Calculated properties

| formula | space group | system | theory | remark | result | experimental value |
|---|---|---|---|---|---|---|
| TiBaSi3O9 | P-6c2 | - | r2SCAN | - | crystal density 3.66 g/cm^3; energy relative to the most stable decomposition products -21 meV per atom; cohesive energy Ec 6.51 eV per atom | density 3.6 g/cm³ (benitoite) |
| Pd7Mo | Fm-3m | - | r2SCAN | - | E_form 0.01 eV per atom | - |
| UH8C6O6 | P-1 | - | r2SCAN | - | calculated energy band gap 2.95 eV | - |
| PdMnBi2O6 | C2/c | - | r2SCAN+U | - | Λ50 (r2SCAN+U phonon BTE, 300 K) 36.3 nm; 4-phonon to total scattering rate ratio τ_4ph⁻¹/τ_tot⁻¹ for heat-carrying modes (phonon BTE, r2SCAN+U, 300 K) 9.0 % | - |
| As2P3Se9 | P2_1/c | - | r2SCAN+rVV10 | - | E_form -0.10 eV per atom | - |
| La4Sb2Te | I4/mmm | - | r2SCAN+rVV10, for the best-conducting or the mean polarisation | above a zero of ε1 at 1.37 eV that is too damped to count | energy ħω_pl of the lowest plasma resonance (highest-conductivity or mean polarisation) 11.76 eV | - |
| GaInAsP | I2_12_12_1 | (013) slab | r2SCAN+rVV10 | - | surface energy γ 0.95 J m⁻² | - |
| melilite-type V2CoK2O7 | - | - | Boltzmann equation in r2SCAN+U | - | relative contribution of phonon coherences to the lattice thermal conductivity at 300 K (BTE, r2SCAN+U) 37.86 %; mean relative phonon linewidth at 300 K (BTE, r2SCAN+U) 6.61 % | - |
| Co2Ca2GeN | Immm | - | r2SCAN | - | net spin moment 0.00 μB/atom | - |
| quadruple perovskite TmCu3Fe4O12 | Im-3 | - | r2SCAN | 4f moments left out | largest local moment 3.34 Bohr magnetons; magnetisation μ0M 0.85 T; abs(P(EF)) 75 %; energy change from FM to the most stable non-FM ordering 16 meV per magnetic atom | - |
| Sn3CoFe2 | Cmmm | - | r2SCAN | - | E_form 0.09 eV per atom | - |
| Zn2PbSiN4 | Pmn2_1 | - | HSE06 | - | calculated smallest direct band-gap energy Eg,dir 1.51 eV; calculated energy gap including spin-orbit interaction 1.52 eV | - |